| formula | case | method | remark | result |
|---|---|---|---|---|
| interstitial O at the coincidence interface of tetragonal MoSi2(110) with β-Si3N4(0001) | 1 solute per 0.53 nm², 3:1 surface unit cell match, twist angle 29.9°, Si3N4 strain 3.1% and 2.8% | DFT (r2SCAN) | not checked against measurements; an idealized interface, with no sites tried inside the Si3N4; the fracture surfaces are metastable; holds only for this coverage, as the guest rebuilds the face; includes a transfer of charge that parted faces wouldn't have | ΔE_FS of an interstitial solute, bulk MoSi2 site to Si3N4 fracture surface (negative if bound) -2.31 eV |
| reaction Rh(cod)(Cp)* + O* → Rh(Cp)* + cyclo[CH(O)CH2CH2CHCHCH2CH2CH]* on Rh(100) | cod: 1,5-cyclooctadiene | optB88-vdW//rev-vdW-DF2 | the same calculation in rev-vdW-DF2 missed its lab check; the path may rise further; the barrier may be too low, as DFT didn't follow the whole path; only an estimate, as no saddle converged | E_TS − E_IS, with the reactants adsorbed separately as the initial state 1.97 eV |